Computed values

Task: estimate the PET-MAD-S 1.6 (machine-learned potential) result for SnP3 (space group R-3m) (pressurized to 8 GPa) (remark: without LO-TO splitting).
Answer: highest optical phonon frequency at Γ 398 cm^-1

Q: What does PET-MAD-S 1.6 (machine-learned potential) give for CdSnSTe (space group P3m1) (remark: without LO-TO splitting)?
A: The highest optical phonon frequency at Γ is 273 cm^-1.